When TaVN$_2$ (No. 38) is calculated with SevenNet-0 (machine-learned potential), the Debye temperature (elastic) is 505.1 K.